DFT results

At the r2SCAN+rVV10 level, PdLa5Se4 in I4/mmm shows a formation energy of -1.95 eV/atom. According to r2SCAN meta-GGA, Li3Mn2P4O14 in P1 has a formation energy of -2.40 eV/atom. According to r2SCAN+rVV10, Zn2Au4Pa3 in C2/m has a formation energy of -0.46 eV/atom. At the r2SCAN meta-GGA level, Zn2V3TiC2 in P3m1 shows a formation energy of -0.45 eV/atom.